[DFT (r2SCAN)] AgCd2InS4 in I-42m, -3% biaxial strain in the (001) plane: out-of-plane strain normal to (001) = 4.433 %
[PET-MAD-S 1.6 (machine-learned potential)] AuCuIn2O4 in P-6m2 (remark: without LO-TO splitting): highest Γ-point phonon frequency = 698 cm-1